Calculated properties

We ran r2SCAN meta-GGA on GdPtSn [F-43m] and found that its ρ is 10.58 g/cm^3, its E_hull (compound itself excluded from the hull) is 72 meV/atom, its E_coh is 5.38 eV/atom and its density of states at the Fermi level is 1.02 per eV per atom.